Hf2TaZr3N6 (R32)
functional: r²SCAN+SOC
formation energy per atom: -1.77 eV/atom

Ag2HgS2Se2Si (Fmm2)
functional: HSE06 hybrid DFT
calculated E_g^dir: 1.349 eV
hole eff. mass (directional harmonic avg.): 0.673 m_0

Al4CoRu2 (R-3m)
functional: PET-OMat-S (machine-learned potential)
frequency of the lowest Γ-point optical mode (negative values denote imaginary frequencies): 98.09 cm^-1

S2Sb2Se (R-3m)
functional: TASK
m_e*: 0.24 m_0